Q: What does r2SCAN+rVV10 give for Pb2EuS3 [No. 164]?
A: The interband contribution to ε2 at 3 eV is 4.1 and the interband contribution to ε2 at 5 eV is 12.

Q: What does r2SCAN meta-GGA give for MnNiPdAl [No. 119]?
A: The interband contribution to ε2 at 0.5 eV is 18, the interband contribution to ε2 at 0.75 eV is 11, the interband contribution to ε2 at 1 eV is 13, the interband contribution to ε2 at 1.25 eV is 10, the interband contribution to ε2 at 1.5 eV is 9.6 and the interband contribution to ε2 at 2 eV is 12.

Q: What does r2SCAN meta-GGA give for SrIrGa2 [No. 59]?
A: The interband contribution to ε2 at 0.5 eV is 42, the interband contribution to ε2 at 0.75 eV is 42, the interband contribution to ε2 at 1 eV is 37, the interband contribution to ε2 at 1.25 eV is 26, the interband contribution to ε2 at 1.5 eV is 20 and the interband contribution to ε2 at 2 eV is 12.

Task: estimate the r2SCAN meta-GGA result for Cu2SbSe4 [No. 111].
Answer: interband contribution to ε2 at 0.5 eV 20, interband contribution to ε2 at 0.75 eV 8.7, interband contribution to ε2 at 1 eV 7.6, interband contribution to ε2 at 1.25 eV 5.3, interband contribution to ε2 at 1.5 eV 4.9 and interband contribution to ε2 at 2 eV 5.5

Q: What does r2SCAN meta-GGA give for ScZnIn [No. 186]?
A: The interband contribution to ε2 at 0.5 eV is 5.2, the interband contribution to ε2 at 0.75 eV is 20, the interband contribution to ε2 at 1 eV is 26, the interband contribution to ε2 at 1.25 eV is 34, the interband contribution to ε2 at 1.5 eV is 44 and the interband contribution to ε2 at 2 eV is 18.

Task: estimate the r2SCAN meta-GGA result for Y3PdPtAgIn3 [No. 174].
Answer: interband contribution to ε2 at 3 eV 15 and interband contribution to ε2 at 5 eV 6.1

Q: What does r2SCAN meta-GGA give for Ca5Al4 [No. 12]?
A: The interband contribution to ε2 at 3 eV is 5.4 and the interband contribution to ε2 at 5 eV is 4.8.

Q: What does r2SCAN meta-GGA give for YZn4Ga3 [No. 123]?
A: The interband contribution to ε2 at 0.5 eV is 42, the interband contribution to ε2 at 0.75 eV is 39, the interband contribution to ε2 at 1 eV is 30, the interband contribution to ε2 at 1.25 eV is 25, the interband contribution to ε2 at 1.5 eV is 17 and the interband contribution to ε2 at 2 eV is 21.

Q: What does r2SCAN meta-GGA give for CaRh2B2 [No. 70]?
A: The interband contribution to ε2 at 3 eV is 13 and the interband contribution to ε2 at 5 eV is 5.7.

Task: estimate the r2SCAN meta-GGA result for La2Pt3GaSn4 [No. 115].
Answer: interband contribution to ε2 at 0.5 eV 60, interband contribution to ε2 at 0.75 eV 26, interband contribution to ε2 at 1 eV 25, interband contribution to ε2 at 1.25 eV 21, interband contribution to ε2 at 1.5 eV 22 and interband contribution to ε2 at 2 eV 17

Task: estimate the r2SCAN meta-GGA result for Ir3InB [No. 221].
Answer: interband contribution to ε2 at 0.5 eV 18, interband contribution to ε2 at 0.75 eV 13, interband contribution to ε2 at 1 eV 13, interband contribution to ε2 at 1.25 eV 14, interband contribution to ε2 at 1.5 eV 25 and interband contribution to ε2 at 2 eV 21

Task: estimate the r2SCAN meta-GGA result for Mg6ZnSn [No. 38].
Answer: interband contribution to ε2 at 0.5 eV 136, interband contribution to ε2 at 0.75 eV 103, interband contribution to ε2 at 1 eV 78, interband contribution to ε2 at 1.25 eV 63, interband contribution to ε2 at 1.5 eV 41 and interband contribution to ε2 at 2 eV 18

Task: estimate the r2SCAN+rVV10 result for Ba2Pt4BiSb3 [No. 115].
Answer: interband contribution to ε2 at 3 eV 9.0 and interband contribution to ε2 at 5 eV 8.4

Task: estimate the r2SCAN meta-GGA result for TaCu [No. 59].
Answer: interband contribution to ε2 at 0.5 eV 21, interband contribution to ε2 at 0.75 eV 26, interband contribution to ε2 at 1 eV 30, interband contribution to ε2 at 1.25 eV 25, interband contribution to ε2 at 1.5 eV 27 and interband contribution to ε2 at 2 eV 25

Task: estimate the r2SCAN meta-GGA result for Tb3AlC [No. 221].
Answer: interband contribution to ε2 at 3 eV 13 and interband contribution to ε2 at 5 eV 5.8

Task: estimate the r2SCAN meta-GGA result for Ta4WC5 [R-3m].
Answer: interband contribution to ε2 at 0.5 eV 132, interband contribution to ε2 at 0.75 eV 53, interband contribution to ε2 at 1 eV 32, interband contribution to ε2 at 1.25 eV 21, interband contribution to ε2 at 1.5 eV 14 and interband contribution to ε2 at 2 eV 10